bare monoclinic-phase HfO2(-111), reaction SiH3(NiPr2) → SiH3* + NiPr2* (dissociative adsorption), 1.31 nm² cell; r2SCAN+rVV10 (remark: so low a frequency is only rough); lower bound on the transition state's imaginary frequency 45 cm-1
hydroxylated α-Al2O3(0001) (15.3 bridging OH nm⁻²), reaction O-H* + P(NMe2)3 → O-P(NMe2)2* + HNMe2 (first ligand exchange), 1.37 nm² cell; r2SCAN+rVV10 (remark: so low a frequency is only rough); lower bound on the transition state's imaginary frequency 102 cm-1
hydroxylated In2O3(111) surface of the bixbyite phase, with 3.4 bridging OH per nm², reaction O-H* + SiCl4 → O-SiCl3* + HCl (first ligand exchange), 1.78 nm² cell; r2SCAN+rVV10 (remark: the saddle covers only a later part of the step; so low a frequency is only rough); lower bound on the transition state's imaginary frequency 85 cm-1
hydroxylated α-cristobalite SiO2(101) (single silanols, 4.9 OH/nm²), reaction O-Ta(NMe2)2(OH)2* + H2O → O-Ta(NMe2)(OH)3* + HNMe2 (co-reactant's ligand exchange; following O-H* + Ta(NMe2)5 → O-Ta(NMe2)4* + HNMe2 and then O-Ta(NMe2)4* + H2O → O-Ta(NMe2)3(OH)* + HNMe2 and then O-Ta(NMe2)3(OH)* + H2O → O-Ta(NMe2)2(OH)2* + HNMe2; the grafted Ta is bonded to one O and one OH of the surface), 1.63 nm² cell; r2SCAN+rVV10; lower bound on the transition state's imaginary frequency 236 cm-1
Si0.5Ge0.5(100), with OH on each dimer's Si and H on its Ge, on alternate sides of the row, etch step (*Ge)2(*GeH)Si(OH) + H2O(g) → (*Ge)(*GeH)Si(OH)2 + *GeH (H2O breaking the Si-Ge back bond), at the Si that starts bonded to O at 1.66, Ge at 2.38, Ge at 2.39 and Ge at 2.46 Å, whose 2.39 Å bond breaks, 1.22 nm² cell; r2SCAN+rVV10 (remark: one random arrangement of the alloy; so low a frequency is only rough); lower bound on the transition state's imaginary frequency 137 cm-1
(110) face of GaAs with no preadsorbed species, etch step *GaF + F2(g) → *GaF-F + F (on 1 As), where F is shared with Ga (F2 splitting its F-F bond; once the site has reacted with 1 F2), 1.35 nm² cell; r2SCAN+rVV10 (remark: the molecule first splits at other atoms; the saddle covers only a later part of the step; so low a frequency is only rough); lower bound on the transition state's imaginary frequency 94 cm-1